DFT results

Crystal & Space group & Theory & Computed band-gap energy [eV] \\
\hline
MoHfS$_{4}$ & No. 8 & r2SCAN+rVV10 & 0.00 \\